DFT results

compound; system; functional; remark; quadrupole coupling C_Q of ¹⁷O [MHz]; field-gradient asymmetry η
amorphous InGaZnO4; "O atom (bonded to 1 In, 1 Ga and 2 Zn; to 1 In and 3 Zn without the defect; 3.86 Å from the defect) at an O vacancy (charge +2; the missing O was bonded to 2 In, 1 Ga and 1 Zn; nearest metals Ga at 2.1 Å, In at 2.4 Å, Zn at 2.6 Å, In at 2.8 Å and Zn at 3.2 Å)"; r2SCAN; "such values missed their lab check; a learned potential made the glass; includes a lasting rearrangement of the glass"; 1.61; 0.44